Simulation summary

r2SCAN ΔSCF on r2SCAN+rVV10 geometries predicts that a C atom (bonded to H and 2 C, and to Al of the surface; one of 2 alike) of intact adsorbed MgCp2 on bare α-Al2O3(0001) (coverage 0.73 per nm²) (remark: not checked against measurements; partly dissociated, with a bond stretched by over 18%) has a core-level C 1s binding-energy shift (relative to C bonded to H, 2 C and Mg in gaseous MgCp2) of -0.96 eV, an initial-state part of the C 1s shift (relative to C bonded to H, 2 C and Mg in gaseous MgCp2) of -0.09 eV and a final-state (screening) part of the C 1s shift (relative to C bonded to H, 2 C and Mg in gaseous MgCp2) of -0.87 eV.

HSE06 ΔSCF on r2SCAN+rVV10 geometries predicts that a C atom (in a molecule with no bond to the surface; bonded to N and 2 C; C-N 1.37 Å, C-C 1.40 to 1.41 Å) of intact adsorbed benzotriazole on α-cristobalite SiO2(101) with 4.9 single silanols per nm² (coverage 0.61 per nm²) (remark: not checked against measurements) has a core-level C 1s binding-energy shift (relative to C bonded to N and 2 C in gaseous benzotriazole, 1.38, 1.40 and 1.41 Å from its heavy neighbours) of 0.18 eV.

PBEsol ΔSCF on r2SCAN+rVV10 geometries predicts that a C atom (bonded to H and 2 C, and to 2 Ru of the surface) of intact adsorbed (benzene)(1,3-cyclohexadiene)ruthenium on bare Ru(0001) surface (coverage 0.99 × 10¹⁴ cm⁻²) (remark: not checked against measurements; partly dissociated, with a bond stretched by over 18%; at best metastable, as a reacted form is lower) has a core-level C 1s binding-energy shift (relative to C bonded to H, 2 C and Ru in gaseous Ru(C6H6)(chd), 1.41, 1.42 and 2.24 Å from its heavy neighbours, after adding the adsorbate-free surface's work function) of -0.40 eV.